Crystal & Space group & Functional & Remark & Magnetization M [μB/atom] & experimental value \\
\hline
alpha-SrBr$_2$ & - & r2SCAN meta-GGA & - & 0.0 & - \\
rhombohedral Ni$_3$ZnO$_4$ & R$\bar{3}$m, No. 166 & r2SCAN+U & - & 0.0 & - \\
rhombohedral ErOHSe & R$\bar{3}$m, No. 166 & r2SCAN+rVV10 & 4f moments left out & 0.0 & - \\
YTi2O5 & Cc & r2SCAN+U & - & 0.0 & - \\
orthorhombic Hf$_2$GaO$_4$ & Pmn2$_1$, No. 31 & r2SCAN meta-GGA & - & 0.0 & - \\
Ca3Ru & C2/m & r2SCAN meta-GGA & - & 0.0 & - \\
Cu2Mn3Te4 & I-42m & r2SCAN+rVV10 & - & 0.0 & - \\
rhombohedral VFeO$_3$ & R3c, No. 161 & r2SCANh & - & 0.0 & VFeO3 (phase not stated): saturation moment per atom 0.03 μB (4.2 K, at 11 kG, weak net moment, vibrating coil magnetometer) \\
triclinic Nb$_4$AuNaBr$_4$F$_{24}$ & P$\bar{1}$, No. 2 & rev-vdW-DF2 & - & 0.0 & - \\
trigonal TaC$_2$O$_6$ & P$\bar{3}$, No. 147 & r2SCAN+rVV10 & - & 0.0 & - \\
hexagonal Be$_3$SiS$_5$ & P6$_3$mc, No. 186 & r2SCAN meta-GGA & - & 0.0 & - \\
Sr6ZrTi3Tc2O18 & I4 & r2SCAN+U & - & 0.0 & - \\
monoclinic TiHf$_3$N$_5$ & C2/m, No. 12 & r2SCAN meta-GGA & - & 0.0 & - \\
TiSiOF6 & P21 & r2SCAN+rVV10 & - & 0.0 & - \\
monoclinic Si$_2$Se$_3$ & Cm, No. 8 & r2SCAN+rVV10 & - & 0.0 & - \\
trigonal ordered Hg$_{0.4}$Zn$_{0.6}$Te & P3$_2$21, No. 154 & r2SCAN+rVV10 & - & 0.0 & - \\